First-principles data

GaAs containing 10^19.2 Zn atoms/cm³, grown at 850 °C and anion richness 0.48 (0 = anion-poor, 1 = anion-rich) was studied in VASP (PBEsol with hybrid band edges) (remark: in holes, at the solubility limit), where its base-10 logarithm of the doping limit per cm³ equals 19.93.
Within our DFT code (r2SCAN), SnSe containing 10^19.58 Li atoms/cm³, grown at 520 °C and anion richness 1 (0 = anion-poor, 1 = anion-rich) (remark: in holes, at the solubility limit) is found to have a base-10 logarithm of the doping limit per cm³ of 20.22.
GaAs containing 10^20 Be atoms/cm³, grown at 400 °C and anion richness 0.65 (0 = anion-poor, 1 = anion-rich) was studied in VASP (PBEsol with hybrid band edges) (remark: in holes, at the solubility limit), where its base-10 logarithm of the doping limit per cm³ equals 19.23.
GaSb, doped with 10^19.56 cm⁻³ Zn, grown at 550 °C with anion share 0.75 and 10^−1 bar of hydrogen, annealed at 400 °C was studied in HSE (33% exact exchange) defect energies in mass action (remark: in holes, at the solubility limit), where its base-10 logarithm of the doping limit per cm³ equals 20.42.